Compound; Symmetry; Functional; Calculated band gap [eV]
KLiHgS₂; I-4m2; G0W0 with spin-orbit coupling; 2.36
Rb₄CaF₆; R-3c; r²SCAN; 6.72